Computed values

| crystal | system | theory | remark | initial-state O 1s binding-energy shift (relative to its element's mean in the defect-free film) [eV] | initial-state O 1s binding-energy shift (relative to the same atom without the defect) [eV] |
|---|---|---|---|---|---|
| amorphous multicomponent oxide with In, Ga and Zn cations in a mole ratio of 1:4:1 | O atom (bonded to 3 Ga; 3.29 Å from the defect) at an O vacancy holding two H (charge +2; as one H on metal and a hydroxyl; the missing O was bonded to 2 Ga and 1 Zn; nearest metals Ga at 1.9 Å, Ga at 2.2 Å, Zn at 2.6 Å, Ga at 3.0 Å and Ga at 3.6 Å) | r2SCAN | not checked against measurements; a learned potential made the glass; without the cell's charged background, about 0.2 eV higher per unit of positive charge; with the core hole its sign may differ | 0.74 | 0.16 |